Calculated properties

| Crystal | Space group | Case | Functional | Remark | Result |
|---|---|---|---|---|---|
| an isolated pair of neutral Xe atoms | - | lowest electronic state found, relative to the separate atoms | scalar-relativistic PBE0 | the same calculation in r2SCAN missed its lab check on noble gases' repulsion below 80 eV | interaction energy (2.4 Å apart) 5.738 eV; interaction energy (2.6 Å apart) 3.251 eV; interaction energy (2.8 Å apart) 1.810 eV; interaction energy (3 Å apart) 0.987 eV; interaction energy (3.25 Å apart) 0.446 eV; interaction energy (3.5 Å apart) 0.191 eV |
| reaction of Ti(OH)2(OOH)(NHTi(OH)3) with HCl in water to yield TiCl(OH)2(OOH) and Ti(OH)3(NH2) | - | undissociated molecules at 1 mol/L in pure water, no explicit solvent | ωB97M-V/C-PCM//B3LYP-D4 | checked against only a few measurements | Gibbs energy of reaction at 25 °C -76.9 kJ/mol |
| Si (silicon) | - | In_Si–B_Si center, charge -1, spin 1/2, about C3v symmetry | hybrid DFT (HSE06) | - | net spin on all the B atoms 0.31 electrons; net spin on all the In atoms 0.12 electrons; net spin on all the Si atoms 0.57 electrons |
| aqueous [TeCl3(OH)(H2O)] | - | square pyramidal, singlet | B3LYP-D4/C-PCM with 12 explicit outer waters | - | mean bond length from Te to Cl 2.542 Å; mean bond length from Te to hydroxide 1.941 Å; mean bond length from Te to water 2.278 Å; number of hydrogen bonds donated to the outer waters 3; number of hydrogen bonds accepted from the outer waters 3 |
| single N2 molecule in an interstitial position in amorphous 1:2 In-Zn oxide | - | at a site beside a void where it rests at charge 0 as an N2 molecule, with N bonded to no metal, and N bonded to Zn at 2.39 Å, Fermi level at the conduction band minimum, against N2 gas | DD-PBE0 | a learned potential made the glass; not checked against measurements; without dispersion; one site in one model; includes a lasting rearrangement of the glass | formation energy (charge 0) 1.72 eV |
| Ta at the Σ5 (001) twist grain boundary in fcc Rh | - | substituting for Rh, 2.77 solute atoms per nm² | PBEsol + Landauer transport | the same calculation in r2SCAN missed its lab check on pure metals' clean boundaries; the solute changed the boundary's structure; may not be converged | specific resistance added to the clean boundary's 0.104 fΩ m²; specific resistance 0.525 fΩ m²; mean electron reflection probability 55.4 %; Landauer conductance per area 1.054 ×10¹⁵ S/m² |
| amorphous In-Ga-Zn oxide (In:Ga:Zn = 2:1:1) | - | In atom (bonded to 6 O at 2.11 to 2.44 Å) (the higher in coupling of 2 such), defect-free, quenched sample 4 | DFT (r2SCAN) | such values missed their lab check, which had only other elements; a learned potential made the glass | quadrupole coupling C_Q of ¹¹⁵In 54 MHz; field-gradient asymmetry η 0.82 |
| tetragonal (P42/nmc) ZrO2 co-doped with Gd on 12.5% and Ge on 6.25% of the cation sites, with compensating vacancies on 3.12% of the O sites | - | stress-free, one quasi-random Zr26Gd4Ge2O62 cell | DFT (LDA) | the same calculation in r2SCAN+rVV10 missed its lab check | mean static permittivity (at fixed strain) 30.2; lowest principal static permittivity (at fixed strain) 26.0; middle principal static permittivity (at fixed strain) 28.9; highest principal static permittivity (at fixed strain) 35.8 |
| interstitial hydrogen in amorphous indium gallium zinc oxide (In:Ga:Zn = 3:1:2) | - | charge -1, with H bonded to Ga at 1.68 Å, In at 1.90 Å, Zn at 2.16 Å, and 2.41 Å from the nearest O | DFT (r2SCAN) | a learned potential made the glass; this method's wavenumbers just missed their lab check | highest harmonic wavenumber of H 1788 cm-1; Bader charge of H -0.49 e |
| amorphous In-Ga-Zn oxide (In:Ga:Zn = 1:3:2) | - | Zn atom (neighbours O at 1.91, 1.98 and 2.05 Å; H at 1.65 Å; nearest metal Ga at 3.03 Å; 1.65 Å from the defect) at interstitial H (charge -1; as H on metal; nearest metals Zn at 1.7 Å, Zn at 1.7 Å, Zn at 2.4 Å, Zn at 3.1 Å and In at 3.1 Å) | DFT (r2SCAN) | not checked against measurements; a learned potential made the glass; usually not the lowest form at this charge; without the cell's charged background, about 0.2 eV higher per unit of positive charge; with the core hole its sign may differ | initial-state Zn 1s binding-energy shift (relative to its element's mean in the defect-free film) 0.14 eV; initial-state Zn 1s binding-energy shift (relative to the same atom without the defect) 0.24 eV |
| GaAs (F-43m) at a substitutional Se doping level of 8.1×10²⁰ cm⁻³ (As-site dopant fraction x = 3.7%) | - | periodic array of neutral dopants, at the undoped r2SCAN lattice, no spin-orbit coupling | LAK on r2SCAN geometries | the same calculation in HSE06 missed its lab check; the sampled k-points may miss some valleys | rise of the absorption edge (undoped host with as many electrons in jellium) 0.651 eV; optical effective mass (undoped host with as many electrons in jellium) 0.217 m_e; unscreened plasma energy (undoped host with as many electrons in jellium) 2.27 eV |
| AlCl3 adsorbed on Si0.5Ge0.5(100) terminated by OH at every dimer Si and H at every dimer Ge, on alternating sides of the row | - | coverage 0.82 per nm², intact | r2SCAN+rVV10 | not checked against measurements; one random arrangement of the alloy; counts from the monomer, though the vapour can be largely dimers | adsorption energy (negative if bound) -1.89 eV |
| 4H-SiC | P63mc | Sc on Si's site, on the quasi-cubic site of Si, net spin 1 μB at charge 0 and 0 μB at charge -1 | HISS | such values missed their lab check | emission width at 0 K (electron capture at charge 0) 0.44 eV |
| Pca2_1 Hf0.5Zr0.5O2 (011) slab in vacuum (8 cation layers) | - | polar axis c, Hf and Zr in alternate planes, with 1 H2O taken up on each face and 1 × (H⁺ taken off on the positive face and H⁺ added on the negative face) per 37 Å² cell | LDA on r2SCAN+rVV10 geometries | not checked against measurements; sensitive to the arrangement of H | vacuum level at the polarization's positive face minus that at its negative face 0.15 eV |
| wurtzite AlN co-doped with 12.5% Mg and 12.5% Zr on the cation sublattice, with the dopants restricted to every other basal plane | - | stress-free, Al36Mg6Zr6N48 cell | DFT (r2SCAN) | - | static permittivity perpendicular to c (at fixed strain) 9.19; static permittivity along c (at fixed strain) 10.93 |
| single Re atom on freestanding pristine monolayer 1H-MoSe2 | - | - | r2SCAN+rVV10 | this method missed its lab check; a second code binds it more weakly | binding energy (at its deepest site, against the free atom, positive if bound) 2.51 eV; energy relative to the free atom (at the transition state for passing through) -1.27 eV |
| product complex of the gas-phase abstraction Ru(C2H5)Cp(CO)2 + OH → Ru(CH3CH)Cp(CO)2 + H2O | - | doublet | ωB97X-D3(BJ) | - | entropy at 298 K and 1 bar relative to the separated reactants -112.0 J/(mol K); total Hirshfeld charge on the first reactant's atoms 0.18 e; net spin population on the first reactant's atoms 0.96 |
| InAs (indium arsenide) | - | Te_As, charge +1 | hybrid DFT (HSE06) | - | distance from Te to In (the 4 nearest In) 2.88 Å; stretching force constant between Te and In (the 4 nearest In) 3.3 eV/Å² |
| near-interface Si dangling bond with one Si–Si and two Si–O back bonds in a stack of SiO2 on Si0.75Ge0.25(110) coherently strained to Si | - | 1.4 Å into the amorphous SiO2 from interface 1, total charge 0, reaction: Si-H + HF → Si-F + H2 | HISS | one path at one site in one model; the products have a lower arrangement; not checked against measurements | reverse barrier 2.25 eV; reaction energy (final less initial state) -0.60 eV |
| aqueous cleavage of the Si-O bond of Si(OH)3-OH by acetic acid | - | 3 further explicit waters, etchant at 1 mol/L, associative path | B3LYP-D4/C-PCM | this method missed its lab check | Gibbs energy rise at 25 °C (between the two points that set ωB97M-V's barrier) 67.5 kJ/mol |
| gas-phase dissociative ionization e⁻ + BMe2(NH3) → BMe(NH3)⁺ + CH3 + 2 e⁻ | - | - | CCSD(T)//ωB97X-D3(BJ) | not checked against measurements | thermochemical threshold energy at 0 K 9.52 eV |
| the Σ9 (111)/(-1-15)[1-10] asymmetric tilt grain boundary in fcc Al | - | - | LAK + Landauer transport | the same calculation in r2SCAN missed its lab check | specific resistance 0.316 fΩ m²; mean electron reflection probability (incident from the (111) grain) 29.0 %; mean electron reflection probability (incident from the (-1-15) grain) 32.2 %; Landauer conductance per area 0.9681 ×10¹⁵ S/m² |
| alpha-aluminum oxide | R-3c, No. 167 | V_Al, net spin 3 μB at charge +2 and 2 μB at charge +1 | DFT (r2SCAN) | the same atoms are lower as another defect; the spin is unsure; this method missed its lab check | transition level above valence band (+2/+1) 0.11 eV; transition level below conduction band (+2/+1) 7.04 eV |
| dried amorphous SiO2 surface with strained, exposed Si and a free OH density of 1.4 nm⁻² | - | surface Si atom (bonded to 3 O, and to F of the adsorbate; 1.3 Å below the adsorbate-free surface's top heavy atom; one of 2 alike) beside reacted ClF3 (split into ClFO (with O from the slab, with no bond to the surface) and 2 × F (on Si)), coverage 0.69 per nm² | HSE06 ΔSCF on r2SCAN+rVV10 geometries | its lab check passed, but had no case like this; one small patch, and a learned potential made the glass; the surface is metastable, as it has a lower form; other products may be lower | core-level Si 2p3/2 binding energy (from the vacuum level of the adsorbate-free surface, calibrated to one measured line) 109.56 eV; core-level Si 2p3/2 binding-energy shift (relative to the substrate's own line) 0.71 eV |